Compound	Symmetry	System	Theory	VBM depth below vacuum [eV]
Be2TeSe	#115	(112) slab, terminated by Be2TeSe over Be2TeSe, from the bulk band edges	DFT (r2SCAN)	5.60